Calculated properties

r2SCAN run on tetragonal V2Ba3O7 in I4/mmm, spin-paired calculation finished: unit cell dimension a = 3.933 Å, unit-cell edge length c = 21.19 Å, crystallographic density Dx = 6.341 g/cm^3, average distance from each atom to its closest neighbor = 2.155 Å